Pt2 W1 [Immm], (100) top surface, current along [010], single crystal with fully diffuse surfaces; r²SCAN + a Boltzmann size-effect model (remark: not checked against measurements; its bulk resistivity comes from a calculation that missed its lab check); square-wire resistivity at 295 K (5 nm wide) 46.5 μΩ cm; square-wire resistivity at 295 K (10 nm wide) 33.2 μΩ cm; square-wire resistivity at 295 K (20 nm wide) 26.6 μΩ cm
Ir1 Ta1 [Pmma], (111) top surface, current along [01-1], single crystal with fully diffuse surfaces; PBEsol + a Boltzmann size-effect model (remark: not checked against measurements; its bulk resistivity comes from a calculation that missed its lab check; the lattice has imaginary phonons at 295 K in one or more functionals); square-wire resistivity at 295 K (5 nm wide) 42.4 μΩ cm; square-wire resistivity at 295 K (10 nm wide) 33.7 μΩ cm; square-wire resistivity at 295 K (20 nm wide) 29.5 μΩ cm
LiIr3 [Imm2], (100) top surface, current along [001], single crystal with fully diffuse surfaces; r²SCAN + a Boltzmann size-effect model (remark: not checked against measurements; its bulk resistivity comes from a calculation that missed its lab check); square-wire resistivity at 295 K (5 nm wide) 33.1 μΩ cm; square-wire resistivity at 295 K (10 nm wide) 24.8 μΩ cm; square-wire resistivity at 295 K (20 nm wide) 20.8 μΩ cm